First-principles data

RPBE on r2SCAN geometries run on niobium(III) nitride (P-6m2), Zn diffusion via vacancies, N-site substitutional–vacancy pair, vacancy also on the N site (remark: not checked against measurements; activation energies built on it missed their lab check) finished: barrier to migration parallel to the (001) plane = 2.69 eV, upper bound on the barrier to 3D long-range migration, Em = 4.80 eV, maximum saddle-point energy of the dopant-moving jumps, with the lowest dopant–vacancy pair as zero = 0.81 eV
binary-encounter-Bethe (BEB) theory on G0W0 levels//ωB97X-D3(BJ) run on gaseous TaCl4I, name: tetrachloroiodotantalum (remark: not checked against measurements) finished: total electron-impact ionization cross section at 100 eV = 21.9 Å², total electron-impact ionization cross section at 200 eV = 16.7 Å², total electron-impact ionization cross section at 500 eV = 9.45 Å², total electron-impact ionization cross section at 1000 eV = 5.64 Å²
r2SCAN+rVV10 run on clean Si0.5Ge0.5(001)-2×1, gain peak (mostly the antisymmetric deformation of CH3 bonded to Si) in the infrared difference spectrum (after less before, reacting groups only, field normal to the surface, 20 cm-1 line width) of the step SiH3CH3(g) → SiH2CH3* + H* (at the two atoms of one dimer (bare Si and bare Si)), 2.5 nm² cell (remark: the product may have lower forms) finished: ω_harm = 1441 cm⁻¹
HSE06 run on polar orthorhombic (Pca2_1) ZrO2, Mg on 3.12% of cation sites, compensating O vacancies on 1.56% of O sites, uncompensated O vacancies on 3.12% of O sites, σ = 0, Zr31MgO61 SQS (one configuration), monodomain, direction 1 = longest axis, direction 3 = +P defined from the fluorite structure (remark: not checked against measurements; functionals disagree widely) finished: e33 = -1.08 C/m2
PBEsol run on a single Sb adatom on TiN(111), with a full layer of O in the places of the next N, unreacted with the surface (remark: the same calculation in r2SCAN+rVV10 missed its lab check; an idealized termination) finished: energy required to remove the adatom from the surface to vacuum as a free atom = 1.04 eV
ωB97M-V/C-PCM//B3LYP-D4 run on the aqueous cleavage of the Si-Ge bond of SiH-Ge at a corner of a ten-atom cage cut from silicon and capped with H, as on a (111) face, with Si elsewhere (a cluster model of SiGe) by HF, 3 further explicit waters, etchant at 1 mol/L, an alternative to the lowest path found, direct path with no adduct (remark: this method missed its lab check; ωB97M-V's barriers for Ge and SiGe are far above those from measured etch rates) finished: Gibbs free energy of activation ΔG‡ at 25 °C for the greatest climb from the reactants or any previously reached minimum = 130.3 kJ/mol
r2SCAN molecular dynamics run on chlorinated monoclinic HfO2(-111), with 2.3 terminal Cl and 6.9 bridging Cl per nm², recoil ejection of O from the surface, kick 25° from the outward normal at a random open azimuth to the O atom, which has 3 O-Hf bonds to the surface and lies 2.20 Å below the highest atom, 1.31 nm² cell at 0 K, one trajectory after a recoil of 11.75 eV finished: net upward shift of the oxygen atom 70.94 fs into the trajectory = 3.52 Å, net upward shift of the oxygen atom 87.39 fs into the trajectory = 4.05 Å, net upward shift of the oxygen atom 104.11 fs into the trajectory = 4.57 Å
r2SCAN+rVV10 run on amorphous SiO2 surface model (OH coverage = 4.1 nm⁻²), band of the bend of OH bonded to Hf and Si (mixed with the Si-O stretch of O bonded to Hf and Si; one mode per cell) at the reacting site after the step O-H* + O-Hf(OH)3* → (O)2Hf(OH)2* + H2O (earlier: HfCl4 binds at O-H and loses Cl as HCl, then H2O replaces the grafted group's Cl with OH, releasing HCl (three times)), lateral cell size 1.5 nm² (remark: one small patch, and a learned potential made the glass; the product may have lower forms) finished: participation of the named motion in the band = 51 %
DD-PBE0 on HSE06 geometries run on 4H-carborundum, point defect Rh_i, 4H polytype, charge 0, spin 1/2, about C1 symmetry, nucleus: Si with 4 C at 1.85 to 2.03 Å and 1 Rh at 2.26 Å, 1.97 Å from the atom with the most spin finished: local spin population from Voronoi analysis = 0.005 electrons
HISS + transition-state theory with r2SCAN prefactors run on hydrogen interstitial (H_i) in low-density amorphous InGaZnO4, density 4.75 g/cc, N = 168 atoms, sample 7 (remark: a learned potential made the glass; the activation energy is too high, to judge by measurements) finished: log10(D [cm²/s]) (q = +1, T = 100 °C) = -20.8, log10(D [cm²/s]) (q = +1, T = 200 °C) = -16.8, log10(D [cm²/s]) (q = +1, T = 300 °C) = -14.2, log10(D [cm²/s]) (q = +1, T = 400 °C) = -12.4
r2SCAN+rVV10 run on a 4-atom Au cluster on Si(111), with one CH3 on each top Si atom (remark: this method missed its lab check; reactions weren't searched for, so a lower one may exist) finished: ΔE (surface-bond-breaking vs lowest-energy intact configuration) = -1.68 eV
ωB97M-V//ωB97X-D3(BJ) run on gaseous ZrPh(OMe)2, name: dimethoxo(phenyl)zirconium (remark: not checked against measurements) finished: adiabatic ionisation potential (AIP) for forming the rearranged cation = 5.60 eV
ωB97M-V//ωB97X-D3(BJ) run on vapor-phase addition reaction between Nb((CH3)3CN)(N(CH3)2)3 and N2H4 that yields Nb((CH3)3CNH)(N(CH3)2)3(NH2NH) (remark: not checked against measurements) finished: ΔH_rxn at 298 K = -37.0 kJ/mol, ΔG_rxn (100 °C, 1 bar) = 36.5 kJ/mol, ΔG_rxn (200 °C, 1 bar) = 55.3 kJ/mol, ΔG_rxn (300 °C, 1 bar) = 73.7 kJ/mol, ΔG_rxn (400 °C, 1 bar) = 91.7 kJ/mol
ωB97M-V without VV10//ωB97X-D3(BJ) run on gaseous BCl2(NC4H8), name: dichloro(pyrrolidino)borane finished: electric dipole moment = 3.64 D
harmonic transition-state theory on optB88-vdW//rev-vdW-DF2 run on *N2H4 → *NH2NH + *H on NH*-precovered Ir(211), 9.1 NH* nm⁻², simulation cell of 1.09 nm² in the surface plane (remark: the same calculation in rev-vdW-DF2 missed its lab check on clean surfaces' barriers; the layer rearranges into a higher form than its reference, and a lower one may exist) finished: log10 of the forward rate constant in s⁻¹ at 200 °C = 1.7, log10 of the forward rate constant in s⁻¹ at 300 °C = 3.8, log10 of the forward rate constant in s⁻¹ at 400 °C = 5.3, log10 of the reverse reaction rate per site in s⁻¹ at unit coverages and 300 °C = 6.4
r2SCAN+rVV10 run on NF3/hexagonal La2O3(0001) (clean), 0.83 intact molecules per nm² (remark: at best metastable, as a reacted form is lower in r2SCAN+rVV10) finished: shortest interfacial N-La bond, adsorbate N to substrate La = 2.92 Å, largest change in F–N bond distance upon adsorption = -0.006 Å